Calculated properties

Within PBEsol+SOC, B1 CdSe (-2.4% biaxial strain in the (110) plane) is found to have a N(E) within ~0.2 eV of EF of 0.290 states/eV per atom and a mean carrier speed at the Fermi energy of 4.080 10⁵ m/s.

CaAg5Si in P4/mmm was studied in DFT (PBEsol), where its N(E) within ~0.2 eV of EF equals 0.335 states/eV per atom.

ordered ScSe0.75S0.25 in Pm-3m, cubic was studied in DFT (r2SCAN) (remark: doubtful: the k-mesh, or the interpolation on it, may be too coarse), where its N(E) within ~0.2 eV of EF equals 0.573 states/eV per atom.

LaIr2Zn2B in P4/mmm, tetragonal was studied in hybrid DFT (HSE06), where its N(E) within ~0.2 eV of EF equals 0.196 states/eV per atom.

CdO in Fm-3m (-1.5% biaxial strain in the (110) plane) was studied in DFT (PBEsol), where its N(E) within ~0.2 eV of EF equals 0.194 states/eV per atom, its mean carrier speed at the Fermi energy equals 2.307 10⁵ m/s, its ΔE vs. the undeformed cell equals 3.674 meV per atom and its mean in-plane stress σ∥ (positive = tensile) equals -3.070 GPa.

Within optB86b-vdW, Ca2Al3Ge in P-6m2, hexagonal is found to have a N(E) within ~0.2 eV of EF of 0.480 states/eV per atom.

Within r2SCAN+SOC, Zn4CuGaAs in P4/mmm, tetragonal is found to have a N(E) within ~0.2 eV of EF of 0.331 states/eV per atom.

TiNbVBi in I4/mmm, tetragonal (+1% biaxial strain in the (100) plane, other dimensions held) was studied in MGGAC, where its N(E) within ~0.2 eV of EF equals 0.713 states/eV per atom.

Within DFT (LDA), CuAlGe in F-43m is found to have a N(E) within ~0.2 eV of EF of 0.207 states/eV per atom, a mean carrier speed at the Fermi energy of 7.678 10⁵ m/s, a shear modulus (VRH average) of 10.20 GPa, a Young's modulus E in the Hill approximation of 29.59 GPa, a second-order elastic constant C11 of 105.5 GPa and a second-order elastic constant C12 of 94.83 GPa.

Within DFT (r2SCAN), AgO2 in Immm, orthorhombic (on the lattice of LiO2) is found to have a N(E) within ~0.2 eV of EF of 0.685 states/eV per atom, a Drude ħω_p (rms average over x, y and z) of 4.486 eV and a directionally averaged resistivity–mean free path product of 8.078 10⁻¹⁶ Ω m².

Within DFT (LDA), Y2Pt6B in Fm-3m, cubic is found to have a N(E) within ~0.2 eV of EF of 0.638 states/eV per atom.

HgInPTe in R3m, rhombohedral (+3% biaxial strain in the (10-10) plane, other dimensions held) was studied in DFT (LDA), where its N(E) within ~0.2 eV of EF equals 0.053 states/eV per atom, its ΔE vs. the undeformed cell equals 20.04 meV per atom and its mean in-plane stress σ∥ (positive = tensile) equals 3.454 GPa.

MnGaSi in I4/mmm, tetragonal (+2% biaxial strain in the (001) plane) was studied in WC, where its N(E) within ~0.2 eV of EF equals 0.540 states/eV per atom.

Within MS-B86bl, IrPtSn4 in P4/mmm, tetragonal is found to have a N(E) within ~0.2 eV of EF of 0.253 states/eV per atom.

PtCu in P4/mmm, tetragonal was studied in DFT (r2SCAN), where its N(E) within ~0.2 eV of EF equals 0.912 states/eV per atom, its mean carrier speed at the Fermi energy equals 4.020 10⁵ m/s, its Drude ħω_p (rms average over x, y and z) equals 6.900 eV, its ab-plane unscreened plasma frequency equals 7.143 eV, its intraband plasma frequency ωp (E ∥ c) equals 6.388 eV and its directionally averaged resistivity–mean free path product equals 6.952 10⁻¹⁶ Ω m².

GaSb2BAs4 in P3m1, trigonal (on the lattice of GaAl2BAs4) was studied in r2SCAN+D3(BJ), where its N(E) within ~0.2 eV of EF equals 0.421 states/eV per atom.

Within DFT (PBEsol), Ti3Mo3RhCu in R3, rhombohedral is found to have a N(E) within ~0.2 eV of EF of 0.814 states/eV per atom, a shear modulus (VRH average) of 88.76 GPa, a Young's modulus E in the Hill approximation of 232.9 GPa, a second-order elastic constant C11 of 320.6 GPa, a second-order elastic constant C12 of 144.8 GPa and a second-order elastic constant C13 of 159.7 GPa.

Within WC, VMnIrNi in Pmmm, orthorhombic (-1% uniaxial strain along [100]) (remark: doubtful) is found to have a N(E) within ~0.2 eV of EF of 0.916 states/eV per atom, a mean carrier speed at the Fermi energy of 2.998 10⁵ m/s, a spin polarization near EF of -0.13 % and a largest single-site spin moment (m_max) of 2.393 μ_B.

Within hybrid DFT (HSE06), VIr5 in P4/mmm, tetragonal (on the lattice of VPt5) is found to have a N(E) within ~0.2 eV of EF of 0.759 states/eV per atom.

Within HSEsol, HfNbMo in Imma is found to have a N(E) within ~0.2 eV of EF of 0.858 states/eV per atom.

Pt3Ni2Au in P4/mmm was studied in DFT (PBEsol), where its N(E) within ~0.2 eV of EF equals 1.269 states/eV per atom, its spin polarization near EF equals -40.39 % and its largest single-site spin moment (m_max) equals 0.712 μ_B.

Within hybrid DFT (HSE06), Sc3Pd2Mg in P4/mmm, tetragonal (on the lattice of Sc3Pd2Zn) (remark: doubtful: the average over energy may be far from the value at the Fermi level itself, and can even change the other way) is found to have a N(E) within ~0.2 eV of EF of 0.556 states/eV per atom.

NbNi in Cmcm, orthorhombic was studied in hybrid DFT (HSE06), where its N(E) within ~0.2 eV of EF equals 0.783 states/eV per atom and its mean carrier speed at the Fermi energy equals 3.329 10⁵ m/s.

Within r2SCAN+SOC, Ta2TiMoP4 in P3m1, trigonal is found to have a N(E) within ~0.2 eV of EF of 0.321 states/eV per atom.

Within SCAN, BaAl in Pm-3m, cubic (on the lattice of BaMg) is found to have a N(E) within ~0.2 eV of EF of 0.848 states/eV per atom and a mean carrier speed at the Fermi energy of 5.133 10⁵ m/s.

Co2HfSi2 in I4/mmm, tetragonal (+3.6% shear strain between [100] and [001]) was studied in HISS, where its N(E) within ~0.2 eV of EF equals 0.258 states/eV per atom, its ΔE vs. the undeformed cell equals 7.706 meV per atom and its τ equals 5.363 GPa.

Within vdW-DF2, Rh3Al in Pm-3m is found to have a N(E) within ~0.2 eV of EF of 1.073 states/eV per atom and a mean carrier speed at the Fermi energy of 3.027 10⁵ m/s.

TiMo4 in R-3m, rhombohedral was studied in SCAN, where its N(E) within ~0.2 eV of EF equals 0.491 states/eV per atom.

InZrTe in P4/nmm was studied in hybrid DFT (HSE06), where its N(E) within ~0.2 eV of EF equals 0.367 states/eV per atom.

Within r2SCAN+rVV10, YZn3Cu2 in Cmmm, orthorhombic is found to have a N(E) within ~0.2 eV of EF of 0.454 states/eV per atom.

Within GW (G0W0@PBE), L10 VIr in P4/mmm is found to have a N(E) within ~0.2 eV of EF of 0.950 states/eV per atom and a mean carrier speed at the Fermi energy of 4.683 10⁵ m/s.

Ba2IrZnN in P4/mmm, tetragonal was studied in BEEF-vdW, where its N(E) within ~0.2 eV of EF equals 0.505 states/eV per atom.